Computed values

Calculations on the reaction Ni(tmeda)* → Ni* + tmeda* on Ni/Si-terminated NiSi(111) (tmeda: tetramethylethylenediamine) with rev-vdW-DF2 yield a Ni-N distance in the transition state (breaking bond) of 3.76 Å, a magnitude of the transition state's imaginary frequency (rigid slab) of 208 cm-1, a net Bader charge on the adsorbate in the transition state of -0.32 e and a zero-point correction to the forward barrier of -0.11 eV.

Calculations on the reaction Ni(Me-amd)* → Ni* + Me-amd* on Al/Ni-terminated NiAl(110) precovered with 12.8 Al per nm² (0.94 nm² cell, Me-amd: N,N'-dimethylacetamidinate) with rev-vdW-DF2 (remark: the surface itself rearranges) yield a Ni-N distance in the transition state (breaking bond) of 2.81 Å, a magnitude of the transition state's imaginary frequency (rigid slab) of 56 cm-1, a net Bader charge on the adsorbate in the transition state of -2.06 e and a zero-point correction to the forward barrier of -0.05 eV.